When Ba2RuAlO6 in Fm-3m is calculated with DFT-PBEsol (remark: not the ground state), the bulk modulus B0 is 172 GPa.
We ran GFN1-xTB (tight binding) on Br₂ClCu₂HgI in P1 and found that its bulk modulus B0 is 19 GPa.
When LaCuAuGe2 in I-4m2 is calculated with DFT-PBEsol, the bulk modulus B0 is 106 GPa.
We ran PET-OMat-S (machine-learned potential) on B₄Ga₃P₇ in R3m and found that its bulk modulus B0 is 111 GPa.
We ran DFT-PBEsol on AuTaTi in P4/nmm and found that its bulk modulus B0 is 175 GPa.
We ran DFT-PBEsol on Al₂B₂N₅Sc in Imm2 and found that its bulk modulus B0 is 227 GPa.
We ran DFT-PBEsol on BrCd₂ClF₄K₂ in I4mm and found that its bulk modulus B0 is 31 GPa.
When ordered Ba₂As₀.₅P₀.₅ in P4/mmm is calculated with MACE-MPA-0 (machine-learned potential), the bulk modulus B0 is 28 GPa.
We ran DFT-HSE06 on AuNbZr₂ in P4/mmm and found that its bulk modulus B0 is 130 GPa.
We ran DFT-PBEsol on Au₂Nb₂Ti in I4/mmm and found that its bulk modulus B0 is 181 GPa.
When Al2BiSbO8 in Cmmm is calculated with DFT-r2SCAN, the bulk modulus B0 is 213 GPa.
When AsC₂Hf₄Se in P6̄m2 is calculated with DFT-PBEsol, the bulk modulus B0 is 178 GPa.
We ran PET-OMat-S (machine-learned potential) on IrPdTa₆ in I4/mmm and found that its bulk modulus B0 is 206 GPa.
When BiSSbTe₂ in P2/m is calculated with rVV10, the bulk modulus B0 is 34 GPa.
We ran vdW-DF2 on CaIrCoSi2 in I-4m2 and found that its bulk modulus B0 is 107 GPa.
We ran DFT-PBEsol on FeRh₄ in I4/m (remark: not the ground state) and found that its bulk modulus B0 is 257 GPa.
When FeHfNiSi₂ in I4̄m2 is calculated with MACE-MPA-0 (machine-learned potential), the bulk modulus B0 is 173 GPa.
When InScSe₂ in Amm2 is calculated with DFT-PBEsol, the bulk modulus B0 is 51 GPa.
When Pd5Sn7 in I4mm is calculated with DFT-HSE06, the bulk modulus B0 is 98 GPa.
We ran SevenNet-0 (machine-learned potential) on BCoMn in Ima2 and found that its bulk modulus B0 is 193 GPa.
We ran PET-OMAD-S (machine-learned potential) on AgW₄ in I4/m and found that its bulk modulus B0 is 255 GPa.
We ran PET-MAD-S 1.6 (machine-learned potential) on AlGa₃P₂Sb₂ in P3m1 and found that its bulk modulus B0 is 62 GPa.
We ran DFT-PBEsol on Au₅PZr in P4/mmm and found that its bulk modulus B0 is 137 GPa.
When Ca₂CuPd in Fm3̄m is calculated with PET-OMat-S (machine-learned potential), the bulk modulus B0 is 46 GPa.
When ordered Sn₀.₅Ge₀.₁₂₅Si₀.₃₇₅ in Pmm2 is calculated with DFT-PBEsol, the bulk modulus B0 is 57 GPa.
We ran DFT-PBEsol on GaInF4 in C2/c and found that its bulk modulus B0 is 38 GPa.
When C₄Ca₃Fe₄La in I4mm is calculated with DFT-PBEsol, the bulk modulus B0 is 63 GPa.
When Cl₆Fr₂GaTl in Fm3̄m is calculated with DFT-PBEsol, the bulk modulus B0 is 23 GPa.
When OsTeSe in Pmn21 is calculated with DFT-PBEsol, the bulk modulus B0 is 147 GPa.
When MnPt₅ in Cmmm is calculated with PET-OMat-S (machine-learned potential), the bulk modulus B0 is 191 GPa.
When ordered Ba₀.₇₅Ca₀.₂₅S in Cmmm is calculated with SevenNet-l3i5 (machine-learned potential), the bulk modulus B0 is 44 GPa.
When CdCsO₄RbZr in I4̄ is calculated with DFT-PBEsol, the bulk modulus B0 is 42 GPa.